First-principles data

crystal	system	theory	remark	result
free-standing HfO2 slab (parent phase: monoclinic P21/c, orientation: (001), cation layers: 6)	2×1 cell, bare, doped with 2 Al for Hf and 1 O vacancy per 53 Å² cell, dopants in the second cation layer	LDA on r2SCAN+rVV10 geometries	not checked against measurements	dissolution energy of α-Al₂O₃ in the host, with monoclinic HfO2 expelled 1.153 eV per Al; change in the vacuum level difference across the slab relative to the undoped slab (surface closer to the dopants minus surface farther away) -0.09 eV
free-standing ZrO2 slab (parent phase: monoclinic P21/c, orientation: (-111), cation layers: 6)	bare, doped with 1 Al for Zr and 1 interstitial H per 44 Å² cell, dopants in the outermost cation layer	PBEsol on r2SCAN+rVV10 geometries	not checked against measurements	Al doping energy ΔE with uptake of corundum Al2O3 and H2O and release of m-ZrO2 -0.071 eV per Al; change in the vacuum level difference across the slab relative to the undoped slab (surface closer to the dopants minus surface farther away) -0.22 eV